Simulation summary

Within r²SCAN, KNaHI in P4mm is found to have a lowest optical phonon at the zone centre (negative if imaginary) of 43.63 cm⁻¹. Within rev-vdW-DF2, moncheite (platinum ditelluride) is found to have a lowest optical phonon at the zone centre (negative if imaginary) of 100.1 cm⁻¹.